Q: What does r2SCAN give for Ga1 Ge3 La2 Ni4 [P-4m2]?
A: The interband part of Im ε(ω) at a photon energy of 3 eV is 11 and the interband part of Im ε(ω) at a photon energy of 5 eV is 8.5.

Q: What does r2SCAN give for PtAuGa4 [P4/mmm]?
A: The interband part of Im ε(ω) at a photon energy of 0.5 eV is 55, the interband part of Im ε(ω) at a photon energy of 0.75 eV is 31, the interband part of Im ε(ω) at a photon energy of 1 eV is 22, the interband part of Im ε(ω) at a photon energy of 1.25 eV is 17, the interband part of Im ε(ω) at a photon energy of 1.5 eV is 12 and the interband part of Im ε(ω) at a photon energy of 2 eV is 8.8.

Q: What does r2SCAN give for Ag2 La2 Sr1 [Cmcm]?
A: The interband part of Im ε(ω) at a photon energy of 0.5 eV is 83, the interband part of Im ε(ω) at a photon energy of 0.75 eV is 54, the interband part of Im ε(ω) at a photon energy of 1 eV is 36, the interband part of Im ε(ω) at a photon energy of 1.25 eV is 27, the interband part of Im ε(ω) at a photon energy of 1.5 eV is 19 and the interband part of Im ε(ω) at a photon energy of 2 eV is 11.

Task: estimate the r2SCAN result for Cd1 Ir1 La1 [Cmcm].
Answer: interband part of Im ε(ω) at a photon energy of 0.5 eV 32, interband part of Im ε(ω) at a photon energy of 0.75 eV 38, interband part of Im ε(ω) at a photon energy of 1 eV 43, interband part of Im ε(ω) at a photon energy of 1.25 eV 32, interband part of Im ε(ω) at a photon energy of 1.5 eV 24 and interband part of Im ε(ω) at a photon energy of 2 eV 20

Q: What does r2SCAN give for LaRhSb [Pnma]?
A: The interband part of Im ε(ω) at a photon energy of 0.5 eV is 28, the interband part of Im ε(ω) at a photon energy of 0.75 eV is 18, the interband part of Im ε(ω) at a photon energy of 1 eV is 13, the interband part of Im ε(ω) at a photon energy of 1.25 eV is 15, the interband part of Im ε(ω) at a photon energy of 1.5 eV is 15 and the interband part of Im ε(ω) at a photon energy of 2 eV is 12.

Q: What does r2SCAN give for Ir1 Ni1 Sc2 [P4/mmm]?
A: The interband part of Im ε(ω) at a photon energy of 3 eV is 8.0 and the interband part of Im ε(ω) at a photon energy of 5 eV is 12.

Task: estimate the r2SCAN result for Cu1 Rh4 Ti3 [R-3m].
Answer: interband part of Im ε(ω) at a photon energy of 3 eV 29 and interband part of Im ε(ω) at a photon energy of 5 eV 11

Q: What does r2SCAN give for Ga1 Hf2 N1 [R3m]?
A: The interband part of Im ε(ω) at a photon energy of 3 eV is 14 and the interband part of Im ε(ω) at a photon energy of 5 eV is 6.9.